| compound | space group | system | functional | remark | result |
|---|---|---|---|---|---|
| alpha-quartz SiO2 | P3221 | Hf on Si's site next to interstitial H, charge -1, C1 symmetry, local vibrational mode: the highest of 4, mainly a stretch of Hf-H | PBEsol at r2SCAN's lattice | - | harmonic mode frequency ω (72-site supercell, Brillouin zone sampled at one point) 1599 cm^-1 |
| amorphous In-Ga-Zn oxide (In:Ga:Zn = 10:1:1) | - | In atom (bonded to 5 O; 3.88 Å from the defect) at an O vacancy holding two H (charge +2; as one H on metal and a hydroxyl; the missing O was bonded to 3 In; nearest metals In at 1.8 Å, In at 2.3 Å, In at 2.3 Å, In at 3.2 Å and In at 3.6 Å) | DFT (r2SCAN) | such values missed their lab check, which had only other elements; a learned potential made the glass | C_Q(¹¹⁵In) 171 MHz; ηQ 0.56 |
| monoclinic (P21/c) ZrO2 with Ga on 6.25% of the cation sites and Nb on 6.25% of the cation sites | - | stress-free, one quasi-random Zr28Ga2Nb2O64 cell | r2SCAN+rVV10 | not checked against measurements | minimum pseudocubic lattice parameter 5.110 angstrom; intermediate pseudocubic lattice parameter 5.178 angstrom; largest pseudocubic lattice parameter 5.308 angstrom |
| the gas-phase reaction cyclo[C(CH3)CH2CH2CH2CH2CH] → cyclo[C(CH3)CHCH2CH2CHCH] + H2 | - | - | transition-state theory on CCSD(T)//PBE0-D3(BJ) with Lindemann falloff | the same calculation in ωB97M-V missed its lab check on main-group rates | log10(k/s⁻¹) at 300 °C and 100 Pa N2 -11.1 |
| amorphous indium zinc oxide (1:2 In:Zn) with one O replaced by F | - | at an O site originally bonded to In at 2.11 Å, In at 2.13 Å, In at 2.26 Å, In at 2.32 Å | DFT (r2SCAN) | a learned potential made the glass; not checked against measurements; one site in one model; the ion has left its site, so it's more like an interstitial near a neutral vacancy; includes a lasting rearrangement of the glass | (+1/−1) transition level below the conduction band -0.97 eV |
| sodium–lutetium neutral-atom pair in isolation | - | lowest electronic state found, relative to the separate atoms | scalar-relativistic ωB97M-V | not checked against measurements | interatomic potential energy U(r) at r = 2 Å 3.107 eV; interatomic potential energy U(r) at r = 2.2 Å 1.895 eV; interatomic potential energy U(r) at r = 2.4 Å 1.093 eV; interatomic potential energy U(r) at r = 2.6 Å 0.493 eV; interatomic potential energy U(r) at r = 2.8 Å 0.088 eV; interatomic potential energy U(r) at r = 3 Å -0.238 eV |
| gas-phase abstraction Ru(chd)(CO)3 + OH → Ru(cyclo[CH2CHCHCHCHCH])(CO)3 + H2O | - | chd: 1,3-cyclohexadiene | r2SCAN-D4//ωB97X-D3(BJ) | the same calculation in ωB97M-V missed its lab check on transition metals' reaction enthalpies | 298 K reaction enthalpy -133.2 kJ/mol |
| amorphous In-Ga-Zn-O (In:Ga:Zn = 2:1:1) | - | O atom (neighbours Ga at 1.88 Å (which has 4 O), Zn at 1.94 Å (4 O), Zn at 2.03 Å (4 O), Ga at 2.23 Å (5 O)), defect-free, quenched sample 1, 1 eV broadening, energy scale calibrated to ZnO's measured peak | r2SCAN with a full core hole | not checked against measurements; a learned potential made the glass | oxygen K-edge photoabsorption cross section at peak 1 of 2 1.31 Mb; cross section at the 2nd of 2 maxima in the O K-edge NEXAFS 1.13 Mb |
| MgO | - | Au_Mg, charge -1, no free-carrier scattering, 1e20 defects/cm³ | HSE06 (partly with r2SCAN force constants) + T-matrix and Boltzmann transport | the same calculation in r2SCAN missed its lab check on dopants that give free carriers | average phonon-defect relaxation rate 1/τ at 2 THz, mass mismatch only 13 ns⁻¹; average phonon-defect relaxation rate 1/τ at 3 THz, mass mismatch only 570 ns⁻¹; average phonon-defect relaxation rate 1/τ at 4 THz, mass mismatch only 170 ns⁻¹; average phonon-defect relaxation rate 1/τ at 6 THz, mass mismatch only 46 ns⁻¹; average phonon-defect relaxation rate 1/τ at 8 THz, mass mismatch only 26 ns⁻¹; average phonon-defect relaxation rate 1/τ at 12 THz, mass mismatch only 22 ns⁻¹ |
| gas-phase dissociative ionization e⁻ + MoMeCl3 → MoMeCl2⁺ + Cl + 2 e⁻ | - | - | B2GP-PLYP-D3(BJ)//ωB97X-D3(BJ) | not checked against measurements | thermodynamic energy threshold E_thr at 0 K 12.13 eV |
| AlN | - | Cl interstitial migration, path: the lowest for long-range travel, charge +1 | DFT (r2SCAN) | not checked against measurements | Em 1.51 eV; activation volume for migration (positive when the barrier increases with pressure) 1.7 Å3; slope of migration energy vs. tensile biaxial strain in the (001) plane -250 meV/%; lowest (signed) strain coefficient of the migration energy among orientations, under uniaxial tension along [100] -121 meV/%; (∂Em/∂ε)_max over orientations, uniaxial stress along [100], tension positive -25 meV/% |
| amorphous GaF3 | - | top Ga atom (originally bonded to 5 F) carrying 2 hfac (the surface has 2 F fewer), 1.39 nm² cell | r2SCAN+rVV10 | crowded by its periodic images; one site of one small amorphous model | Bader partial charge on the gallium atom 2.18 e; total Bader charge on the ligands -1.35 e; Δz of the Ga atom (positive outward) 0.60 angstrom; shortest bond distance from the Ga atom to the surface 1.93 angstrom; Nb(Ga–surface), remaining 3 |
| nitrogen substituting for oxygen in amorphous In2O3 | - | charge 0, with N bonded to In at 2.09 Å, In at 2.15 Å, In at 2.16 Å | DFT (r2SCAN) | a learned potential made the glass | net atomic charge of that N from Bader analysis -1.08 e |
| conversion of TiCl2* and H* to TiCl* and HCl* on the Si-terminated (210) facet of TiSi (unit cell with b < c < a) | - | - | RPBE//rev-vdW-DF2 | this method puts whole depositions too far uphill | reaction energy for separately adsorbed reactants and products 2.14 eV |
| gas-phase dissociative electron attachment e⁻ + RuCpH(CO) → RuCp(CO) + H⁻ | - | - | r2SCAN-D4//ωB97X-D3(BJ) | not checked against measurements | thermodynamic energy threshold E_thr at 0 K 2.31 eV |
| Si nitride Si-N bond cleavage by HF2⁻ (Si(NH2)2F-NHSiH3 cluster, aqueous phase) | - | 4 further explicit waters, etchant at 1 mol/L, an alternative to the lowest path found, associative path | LC-ωPBE-D3(BJ)/SMD//B3LYP-D4 | this method missed its lab check; ωB97M-V's Si-N barriers are far below those from measured etch rates | ΔG‡ at 25 °C (maximum rise in G from the reactants or any prior minimum) 52.2 kJ/mol |
| gaseous Rh(acac)2 | - | name: bis(acetylacetonato)rhodium | ωB97X-D3(BJ) | - | ZPVE 6.218 eV |
| the reaction cyclo[CH2CH2CHCHCH]* → CpH* + H* on Co(0001) | - | - | optB88-vdW//rev-vdW-DF2 | not checked against measurements | reaction energy for separately adsorbed reactants and products -0.28 eV |
| H2(a) → 2 H(a) over Mo(321) predosed with H to 13.5 atoms/nm² | - | 1.11 nm² cell | rev-vdW-DF2 | this method missed its lab check on clean surfaces' barriers | transition-state energy relative to the adsorbed reactant 0.09 eV; transition-state energy relative to the separately adsorbed products 0.73 eV; ETS − E(gas-phase reactant) -0.13 eV; change in transition-state energy from the clean surface, with both energies relative to the gas 0.28 eV |
| Rh thermal ALD on Rh(111) with Rh(Me-amd)(CO)2 precursor and H2O2 co-reactant | - | doses: 10 Pa for 2 s then 100 Pa for 10 s, with 5 s purges, Me-amd: N,N'-dimethylacetamidinate | a mean-field microkinetic model on RPBE//rev-vdW-DF2 (worse than guessing on published processes) | this model missed its lab check; depends on steps whose barriers are unknown; the model has no sink for the precursor's carbon, so any that stays limits growth; self-limited growth, with solid C favoured; growth that counts as self-limited may still rise with the dose | net Rh atom uptake per ALD cycle at 200 °C 7.0 atoms/nm² |
| gas-phase dissociative electron attachment e⁻ + ZnEt(NMe2) → Zn(NMe2)⁻ + C2H5 | - | - | r2SCAN-D4//ωB97X-D3(BJ) | not checked against measurements | thermodynamic energy threshold E_thr at 0 K 1.37 eV |
| Ce-doped t-HfO2 (P42/nmc, 37.5% Ce on cation sites) | - | stress-free, one quasi-random Hf20Ce12O64 cell | r2SCAN+rVV10 | the tetragonal cell is distorted, and is tetragonal only on average | volume per cation site 35.91 Å3 |
| gas-phase reaction BCl2(NEt2) → BCl2(NHEt) + C2H4 | - | - | PBE0-D3(BJ) | - | absolute wavenumber of the transition state's imaginary normal mode 2064 cm^-1; internuclear distance of the partially broken C-H bond in the activated complex 1.343 angstrom; internuclear distance of the partially broken N-C bond in the activated complex 2.111 angstrom; length of the incipient N-H bond at the first-order saddle point 1.444 angstrom |
| Fe(CO)(NO)2(g) dissociating to Fe(CO)(NO)(g) and NO(g) | - | - | ωB97M-V//ωB97X-D3(BJ) | not checked against measurements; spin-contaminated | BDE at 0 K 1.82 eV |